Simulation summary

trigonal BaO$_{6}$RuTe (space group P312)
functional: DFT (r2SCAN)
magnitude of the Ru spin magnetic moment with spin-orbit coupling: 1.16 μB

CsCuPaTe3 (space group Cmcm)
functional: r²SCAN+rVV10
magnitude of the Pa spin magnetic moment with spin-orbit coupling: 0.97 μB